## ZrTi2Nb (Fm-3m, no. 225)
PBE results
ΔH_f: 0.10 eV atom⁻¹